Simulation summary

| compound | case | method | remark | Ti character of the CBM [%] | Ec(minority spin) − Ec(majority spin) [eV] |
|---|---|---|---|---|---|
| ZnO (P63mc) with Ti on 6.25% of the Zn sites (2.6×10²¹ cm⁻³) | periodic array of neutral dopants, at the undoped r2SCAN lattice, site symmetry m, no spin-orbit coupling | TASK on r²SCAN geometries | not checked against measurements; another form is close in energy, and other methods may prefer it | 1.9 | 0.087 |
| GaN (P63mc) with Ti on 2.78% of the Ga sites (1.2×10²¹ cm⁻³) | periodic array of neutral dopants, at the undoped r2SCAN lattice, site symmetry m, no spin-orbit coupling | LAK on r²SCAN geometries | not checked against measurements; another form is close in energy, and other methods may prefer it; dopant states pin the Fermi level, so the carrier count is an estimate | 0.4 | 0.008 |